Calculated properties

Q: What does PBEsol give for a neutral Fe-site vacancy (next to 6 Co and 6 Ni) in Fe3Co4Ni5 [P-4m2, No. 115] (48-atom cell, chemical potentials of the pure elements)?
A: The energy of formation is 2.3 eV.

Task: estimate the r2SCAN-L result for a neutral He interstitial in RuCoPbO6 [P312] (27-atom cell, from the pure elements) (remark: doubtful: it includes the strain energy of another functional's geometry).
Answer: energy of formation 0.8 eV

Q: What does BLYP give for a neutral native In interstitial in Ba3InSe4Cl [I4/mcm, No. 140] (36-atom cell, chemical potentials of the pure elements) (remark: doubtful: it includes the strain energy of another functional's geometry)?
A: The energy of formation is 3.2 eV.

Q: What does r2SCAN give for a neutral Si-on-Ga antisite defect (4-fold site) in La2Au4Ga3Si [P-4m2, No. 115] (30-atom cell, chemical potentials of the pure elements)?
A: The energy of formation is 0.3 eV.

Q: What does r2SCAN give for a neutral Pt-site vacancy in Hf2Pt3Ni3 [P6_3/mmc, No. 194] (48-atom cell, chemical potentials of the pure elements)?
A: The energy of formation is 2.5 eV.

Task: estimate the PET-OMAD-S (machine-learned potential) result for a neutral Ir vacancy in Ir2ZnGa [Fm-3m] (32-atom cell, from the pure elements).
Answer: energy of formation 0.8 eV

Q: What does r2SCAN give for a neutral Fe-site vacancy (site 2 of 3) in Fe3Co3Pt2Ni2 [P4mm, No. 99] (40-atom cell, chemical potentials of the pure elements)?
A: The energy of formation is 2.6 eV.

Q: What does HSE06 give for neutral H in an interstitial position in BaZn2Ga6 [P4/mmm, No. 123] (36-atom cell, chemical potentials of the pure elements) (remark: doubtful: it includes the strain energy of another functional's geometry)?
A: The energy of formation is 0.7 eV.

Task: estimate the WC result for a neutral Sr-site vacancy in BaSr2Ti3O9 [P4/mmm, No. 123] (30-atom cell, chemical potentials of the pure elements) (remark: doubtful: it includes the strain energy of another functional's geometry).
Answer: energy of formation 9.5 eV

Task: estimate the N12 result for a neutral Ga-on-Fe antisite (next to 6 Co and 2 Fe) in Fe3Co3Ga2 [Pmmm] (32-atom cell, from the pure elements) (remark: doubtful: it includes the strain energy of another functional's geometry).
Answer: energy of formation -0.9 eV

Task: estimate the r2SCAN result for a neutral Nb-site vacancy in TiNbCo6 [Fm-3m, No. 225] (32-atom cell, chemical potentials of the pure elements) (remark: doubtful: the cells may be in different spin or electronic states, so their differences needn't come from the stated change).
Answer: energy of formation 0.5 eV

Q: What does SevenNet-0 (machine-learned potential) give for a neutral Ca-on-Si antisite defect in CaCu6Si2 [P4/mmm, No. 123] (36-atom cell, chemical potentials of the pure elements)?
A: The energy of formation is 2.5 eV.

Task: estimate the r2SCAN result for a neutral La interstitial in La6ZrO12 [R-3] (38-atom cell, from the pure elements).
Answer: energy of formation -8.4 eV

Q: What does r2SCAN+D3(BJ) give for a neutral native S interstitial in Sc8C3NS3 [R-3m, No. 166] (30-atom cell, chemical potentials of the pure elements)?
A: The energy of formation is -4.8 eV.

Task: estimate the PBEsol result for a neutral P-site vacancy (site 1 of 3) in Ga8P3As5 [Cm, No. 8] (32-atom cell, chemical potentials of the pure elements).
Answer: energy of formation 3.0 eV

Q: What does r2SCAN give for a neutral Al-on-Nb antisite defect in NbMnFeAl [F-43m, No. 216] (32-atom cell, chemical potentials of the pure elements) (remark: doubtful)?
A: The energy of formation is 0.3 eV.

Q: What does optB88-vdW give for a neutral native Al interstitial in InAl4N5 [Imm2, No. 44] (50-atom cell, chemical potentials of the pure elements) (remark: doubtful: it includes the strain energy of another functional's geometry)?
A: The energy of formation is 5.2 eV.

Q: What does PET-OMAD-S (machine-learned potential) give for a neutral N-site vacancy (site 4 of 5) in Hf8CN7 [P2/m, No. 10] (32-atom cell, chemical potentials of the pure elements)?
A: The energy of formation is 3.5 eV.

Q: What does HSE06 give for neutral B in an interstitial position in CaY2SnN [P4/mmm, No. 123] (30-atom cell, chemical potentials of the pure elements) (remark: doubtful: it includes the strain energy of another functional's geometry)?
A: The energy of formation is 1.1 eV.

Task: estimate the SevenNet-0 (machine-learned potential) result for a neutral Y-site vacancy in Y4Si3 [I-43d, No. 220] (Si-rich limit, 28-atom supercell).
Answer: energy of formation 1.6 eV

Q: What does PET-OMat-S (machine-learned potential) give for a neutral Sc vacancy in ScAs [P63/mmc] (32-atom cell, Sc-rich)?
A: The energy of formation is 4.9 eV.

Task: estimate the r2SCAN+rVV10 result for a neutral As-site vacancy (site 4 of 7) in In3Al4As7 [Cm, No. 8] (42-atom cell, chemical potentials of the pure elements).
Answer: energy of formation 4.0 eV

Q: What does r2SCAN give for a neutral In-site vacancy (site 1 of 5) in In5GaAs3Sb3 [P3m1, No. 156] (36-atom cell, chemical potentials of the pure elements) (remark: doubtful)?
A: The energy of formation is 2.1 eV.

Q: What does HSE06 give for neutral H in an interstitial position in Cd2HgZn3Se6 [P3m1, No. 156] (36-atom cell, chemical potentials of the pure elements) (remark: doubtful: it includes the strain energy of another functional's geometry)?
A: The energy of formation is 2.3 eV.

Task: estimate the HSE06 result for a neutral Pd-site vacancy (site 3 of 5) in ZrPd12Bi3 [P4/mmm, No. 123] (32-atom cell, chemical potentials of the pure elements) (remark: doubtful: it includes the strain energy of another functional's geometry).
Answer: energy of formation 1.1 eV

Task: estimate the r2SCAN-L result for a neutral Ag-site vacancy (6-fold site) in CsAgCl3 [I4/mmm, No. 139] (40-atom cell, chemical potentials of the pure elements) (remark: doubtful: it includes the strain energy of another functional's geometry).
Answer: energy of formation 1.8 eV

Q: What does MACE-MPA-0 (machine-learned potential) give for a neutral Pt-on-Y antisite defect in YPt2Zn [P4/mmm, No. 123] (32-atom cell, chemical potentials of the pure elements)?
A: The energy of formation is 2.2 eV.

Task: estimate the PBEsol result for neutral Li in an interstitial position in Cs2Rb2OBr2 [I4/mmm, No. 139] (35-atom cell, chemical potentials of the pure elements).
Answer: energy of formation 0.6 eV

Task: estimate the HSE06+D3(BJ) result for a neutral S-site vacancy (site 3 of 3) in WMoS3Se [Imm2, No. 44] (24-atom cell, chemical potentials of the pure elements) (remark: doubtful: it includes the strain energy of another functional's geometry).
Answer: energy of formation 4.0 eV

Task: estimate the r2SCAN+rVV10 result for a neutral As-on-Ga antisite defect (site 6 of 6) in Ga6PAs4Sb [Cm, No. 8] (36-atom cell, chemical potentials of the pure elements).
Answer: energy of formation 2.2 eV

Task: estimate the SevenNet-l3i5 (machine-learned potential) result for a neutral Zr-on-Bi antisite defect in Hf3Zr3VBi2 [P31m, No. 157] (27-atom cell, chemical potentials of the pure elements).
Answer: energy of formation 1.7 eV

Q: What does SCAN+rVV10 give for a neutral N vacancy (site 1 of 2) in Hf4CN3 [P4/mmm] (32-atom cell, from the pure elements) (remark: doubtful: it includes the strain energy of another functional's geometry)?
A: The energy of formation is 3.9 eV.